Calculated properties

HSE06 hybrid DFT predicts that Au on Si's site next to interstitial Na in diamond cubic Si (Fd-3m) (charge -1, spin 1/2, about C1 symmetry, nucleus: Si with 3 Si at 2.32 to 2.40 Å, 1 Au at 2.46 Å and 1 Na at 2.76 Å, 3.85 Å from the atom with the most spin) (remark: rough, as it's sensitive to the k-mesh; the isotropic part lacks core polarization) has a principal ²⁹Si hyperfine value (smallest in size) of -26.6 MHz, a principal ²⁹Si hyperfine value (middle in size) of -27.5 MHz and a principal ²⁹Si hyperfine value (largest in size) of -50.6 MHz.